Q: What does PET-MAD-S 1.6 (machine-learned potential) give for Ga4SbP3 (P-43m, #215)?
A: The v_t (polycrystal) is 3.072 km/s and the Debye characteristic temperature from elastic data is 360.7 K.

Task: estimate the SevenNet-0+D3(BJ) (machine-learned potential) result for Ga2AlInO6 (R3).
Answer: v_t (polycrystal) 3.615 km/s and Debye characteristic temperature from elastic data 555.3 K

Task: estimate the PET-OMAD-S (machine-learned potential) result for CdHgZn2P2BrCl (Cm).
Answer: v_t (polycrystal) 1.633 km/s and Debye characteristic temperature from elastic data 186.1 K

Q: What does rigid-ion Morse (force field) give for SnGeSi4O12 (C2, #5)?
A: The v_t (polycrystal) is 4.503 km/s and the Debye characteristic temperature from elastic data is 657.9 K.

Q: What does MACE-MPA-0 (machine-learned potential) give for HfZrTa2Nb2N6 (Cm, #8)?
A: The v_t (polycrystal) is 3.816 km/s and the Debye characteristic temperature from elastic data is 566.7 K.

Q: What does PET-OMat-S+D3(BJ) (machine-learned potential) give for Na4SeS5 (Cm, #8)?
A: The v_t (polycrystal) is 2.164 km/s and the Debye characteristic temperature from elastic data is 263.1 K.

Q: What does PET-MAD-S 1.6 (machine-learned potential) give for Ti2Nb2CN3 (I4/mmm, #139)?
A: The v_t (polycrystal) is 4.462 km/s and the Debye characteristic temperature from elastic data is 678.9 K.

Task: estimate the SevenNet-l3i5 (machine-learned potential) result for Al3InO6 (Cm).
Answer: v_t (polycrystal) 4.042 km/s and Debye characteristic temperature from elastic data 606.8 K

Task: estimate the PET-OMat-S (machine-learned potential) result for Na3LiBrCl3 (R3m, #160).
Answer: v_t (polycrystal) 1.489 km/s and Debye characteristic temperature from elastic data 162.9 K

Q: What does SevenNet-0 (machine-learned potential) give for Ta2VCo6Ni3 (R3m)?
A: The v_t (polycrystal) is 2.283 km/s and the Debye characteristic temperature from elastic data is 337.2 K.

Task: estimate the PET-OMat-S (machine-learned potential) result for Sc4AlGaN6 (Cmmm, #65).
Answer: v_t (polycrystal) 5.530 km/s and Debye characteristic temperature from elastic data 821.2 K

Task: estimate the SevenNet-l3i5 (machine-learned potential) result for Ta5NbHgSn (Pmm2).
Answer: v_t (polycrystal) 1.597 km/s and Debye characteristic temperature from elastic data 202.3 K